LDA predicts that La2O6ScY in Amm2, orthorhombic (pressurized to 10 GPa) (remark: doubtful) has a me* of 0.99 m0. PBEsol predicts that ordered Ta1.5Nb0.5O5 in Amm2, orthorhombic (+1% uniaxial strain parallel to [100]) has a me* of 0.83 m0. LDA gives LiNbCl6 in R-3 (-2.4% uniaxial strain along [0001], other dimensions held) a me* of 1.34 m0. PBE+D3(BJ) predicts that BiC2Nb in P63mc, hexagonal (pressurized to 1 GPa) (remark: doubtful: the gap is so narrow that the bands may be inverted) has a me* of 0.46 m0. PBE+D3 gives ordered In0.25Ga0.75Te0.25Se0.75 in P3m1, trigonal (remark: doubtful: the gap is so narrow that the bands may be inverted) a me* of 0.06 m0. PBE predicts that rutile titanium(IV) oxide (remark: doubtful) has a me* of 0.87 m0. When TiO2 (anatase, I41/amd) is measured, the electron mass is 1 m_e (approximate). LAK gives ordered Hf0.5Ti0.5O2 in Pnc2, orthorhombic (remark: doubtful) a me* of 2.06 m0. AM05 gives AgCl2Cu in P3m1, trigonal a me* of 0.26 m0. PBEsol predicts that matlockite-type SrFBr in P4/nmm (-3% uniaxial strain along [110]) has a me* of 0.33 m0. PBEsol gives O6SnSr2Zr in Pmm2, orthorhombic a me* of 0.32 m0. optB88-vdW predicts that S2Se2SnTi in P3m1, trigonal (lattice parameters set to HfSnS2Se2 values) (remark: doubtful) has a me* of 0.69 m0. PBE gives GeS3Sr in R3m, rhombohedral (remark: doubtful: the gap is so narrow that the bands may be inverted) a me* of 0.50 m0. mBJ gives ordered PbS0.375Se0.625 in Pm, monoclinic (+1.6% (001) biaxial strain, out-of-plane dimension fixed) (remark: doubtful) a me* of 0.20 m0. PBEsol gives Ge3Si3N8 in Pm (-3% biaxial strain in the (001) plane) a me* of 0.44 m0. PBE+D3 gives GaIn2P3 in Imm2, orthorhombic (+1.5% uniaxial strain parallel to [100]) a me* of 0.06 m0. rSCAN gives Al2GaP3 in I-4m2, tetragonal ((100) plane strained biaxially by -2%) a me* of 0.34 m0.